{"compound": "Sr3Sn2", "space_group": "P43212", "method": "DFT (r2SCAN)", "electrons per atom (filled shells, Sn 5s)": 1.7, "band centre from the valence band top (filled shells, Sn 5s) [eV]": -6.70, "electrons per atom (filled shells, Sn 5p)": 4.0, "band centre from the valence band top (filled shells, Sn 5p) [eV]": -1.33}
{"compound": "Hf2ZrCo9", "space_group": "R-3m", "method": "DFT (r2SCAN)", "nearest neighbours (Co–Co) [Å]": 2.38, "nearest neighbours (Hf–Co) [Å]": 2.76, "nearest neighbours (Zr–Co) [Å]": 2.78}
{"compound": "La3SmN4", "space_group": "P2/c", "method": "DFT (r2SCAN)", "mean electron mass [m_e]": 0.31}
{"compound": "VMo3Se8", "space_group": "P-6m2", "method": "r²SCAN+rVV10", "mean Bader charge (V) [e]": 1.36, "mean Bader charge (Mo) [e]": 1.06, "mean Bader charge (Se) [e]": -0.57}
{"compound": "LaPd2Au3", "space_group": "P6/mmm", "method": "DFT (r2SCAN)", "states at the Fermi level per eV per atom of its element (La 5d)": 0.43, "states at the Fermi level per eV per atom of its element (La 4f)": 0.056, "states at the Fermi level per eV per atom of its element (Pd 4d)": 0.087, "states at the Fermi level per eV per atom of its element (Au 5d)": 0.054}
{"compound": "Ga2Po5", "space_group": "I4/m", "method": "r²SCAN+rVV10 shifted to the HSE06 gap", "calculated onset above band gap [eV]": 0.03, "onset of direct absorption at 10 per μm [eV]": 1.59, "direct absorption at 589 nm [per μm]": 62, "efficiency of an ideal solar cell 0.5 μm thick by direct absorption [%]": 30.0}
{"compound": "Pb2CdUO6", "space_group": "P21/c", "method": "DFT (r2SCAN)", "nearest neighbours (U–O) [Å]": 2.01, "nearest neighbours (Cd–O) [Å]": 2.29, "nearest neighbours (Pb–O) [Å]": 2.40}
{"compound": "Rb2SrU2S7", "space_group": "I4/mmm", "method": "hybrid DFT (HSE06)", "calculated band gap [eV]": 1.97}
{"compound": "MgGa4O7", "space_group": "C2/c", "method": "r²SCAN shifted to the HSE06 gap", "onset of direct absorption at 1 per μm [eV]": 4.58, "calculated onset above band gap [eV]": 0.08, "onset of direct absorption at 10 per μm [eV]": 5.44, "direct absorption at 589 nm [per μm]": 0.00, "efficiency of an ideal solar cell 0.5 μm thick by direct absorption [%]": 0.0}
{"compound": "La4Y5Sc2", "space_group": "C2/m", "method": "DFT (r2SCAN)", "mean Bader charge (La) [e]": 0.11, "mean Bader charge (Y) [e]": 0.27, "mean Bader charge (Sc) [e]": -0.89}
{"compound": "CrTiTaO6", "space_group": "P42nm", "method": "r²SCAN+U", "bulk modulus [GPa]": 235}
{"compound": "PdAuGa4", "space_group": "P4/mmm", "method": "DFT (r2SCAN)", "mean Bader charge (Pd) [e]": -0.97, "mean Bader charge (Au) [e]": -1.14, "mean Bader charge (Ga) [e]": 0.53}
{"compound": "Rh4ZnAl3", "space_group": "Pmmm", "method": "DFT (r2SCAN)", "states at the Fermi level [per eV per atom]": 0.18}
{"compound": "Rb2CeMnO4", "space_group": "P2/m", "method": "r²SCAN+U", "bulk over shear modulus": 2.26, "longitudinal sound speed [km/s]": 4.91, "transverse sound speed [km/s]": 2.59, "mean sound speed [km/s]": 2.90, "Debye temperature [K]": 338, "minimum lattice thermal conductivity [W/(m K)]": 0.86}
{"compound": "Cr2FeC", "space_group": "Pnma", "method": "DFT (r2SCAN)", "remark": "metallic, and in good metals electrons carry most of the heat", "bulk over shear modulus": 1.44, "longitudinal sound speed [km/s]": 6.44, "transverse sound speed [km/s]": 3.86, "mean sound speed [km/s]": 4.27, "Debye temperature [K]": 589, "minimum lattice thermal conductivity [W/(m K)]": 1.7}
{"compound": "T-phase Mg3Mn2Al18", "method": "DFT (r2SCAN)", "volume [Å³/atom]": 16.2}